DFT results

According to HSE06, Al5AsP4 in Cmc2_1 has a calculated direct band gap of 2.87 eV.
At the strained cells' levels (r2SCAN, without spin-orbit coupling) level, BaAgSb in P6_3/mmc (temperature: 900, bands: hse06, carriers: holes, doping: 19) shows a deformation potential constant for holes of 2.8 eV.